Calculated properties

[anisotropic Eliashberg theory in r2SCAN] hexagonal MoBeB (molybdenum beryllium boride) in P6_3/mmc, no. 194: superconducting temperature by anisotropic Eliashberg theory in r2SCAN = 0.3 K
[anisotropic Eliashberg theory in r2SCAN] rhombohedral MoCrB4 (molybdenum chromium boride) in R3m, no. 160: superconducting temperature by anisotropic Eliashberg theory in r2SCAN = 0.2 K
[anisotropic Eliashberg theory in r2SCAN] tetragonal PbZr2O2 (lead zirconium oxide) in I4/mmm, no. 139: superconducting temperature by anisotropic Eliashberg theory in r2SCAN = 3.2 K
[anisotropic Eliashberg theory in r2SCAN] rhombohedral intermetallic Pr2IrPt3 in R-3m, no. 166: superconducting temperature by anisotropic Eliashberg theory in r2SCAN = 3.1 K
[anisotropic Eliashberg theory in r2SCAN] orthorhombic intermetallic ZrTi2Co in Cmcm, no. 63: superconducting temperature by anisotropic Eliashberg theory in r2SCAN = 11.0 K